cubic TaKO$_3$, aluminum at the tantalum position, 1 in 8 by GGA-PBEsol (remark: doubtful) -> ΔE$_{sub}$ 5.3 eV
Ga$_4$Zn$_3$Ca$_2$Si (C222, No. 21) by HSE -> average DOS within approximately ±0.4 eV of the Fermi level 0.204 states/eV per atom